DFT results

HSE06 gives substitutional Gd on the Mo site (GdMo) in 2H-MoSe2 in #194 a distance from the Gd atom to its nearest neighbour, Se (charge 0) of 2.72 Å, a displacement of the Gd atom from the lattice site (charge 0) of 0.00 Å, a distance from the Gd atom to its nearest neighbour, Se (charge -1) of 2.72 Å, a displacement of the Gd atom from the lattice site (charge -1) of 0.01 Å, a distance from the Gd atom to its nearest neighbour, Se (charge -2) of 2.71 Å and a displacement of the Gd atom from the lattice site (charge -2) of 0.04 Å.